HSE06 hybrid DFT run on triclinic Cu2S3SeSiSr (#1), under biaxial strain of +0.8% in the (001) plane finished: theoretical band gap = 2.62 eV